Simulation summary

formula  symmetry  case  theory  remark  ΔEf [eV]
InAl5P3As3  P3m1  neutral In-on-Al antisite (site 3 of 5), 36-site supercell, all Δμ = 0 relative to the elemental phases  r²SCAN  -  1.1
CrOF3  P4_1  neutral F-site vacancy (site 2 of 3), 40-site supercell, all Δμ = 0 relative to the elemental phases  rVV10  doubtful: it includes the strain energy of another functional's geometry  3.0
SbSBr  C2/m  neutral Sb-on-S antisite, 36-atom cell, from the pure elements  r2SCAN+D3(BJ)  -  2.0
Y4PtSe2S  P2/m  neutral Pt-site vacancy, 32-site supercell, all Δμ = 0 relative to the elemental phases  HSE  doubtful: it includes the strain energy of another functional's geometry  2.8
Y4BiAs2Se  P2/m  neutral Bi interstitial, 32-site supercell, all Δμ = 0 relative to the elemental phases  r²SCAN  -  3.7
Ti3VMn4  P4/mmm  neutral Mn-on-vanadium antisite, 32-site supercell, all Δμ = 0 relative to the elemental phases  HSE  doubtful: it includes the strain energy of another functional's geometry  2.4
Cs2MoF6  P-3m1  neutral H at an interstitial site, 27-site supercell, all Δμ = 0 relative to the elemental phases  SCAN+rVV10  doubtful: it includes the strain energy of another functional's geometry  0.8
TiRh2Ni  P4/mmm  neutral Ni-on-Ti antisite, 32-site supercell, all Δμ = 0 relative to the elemental phases  PET-OMat-S (machine-learned potential)  -  2.9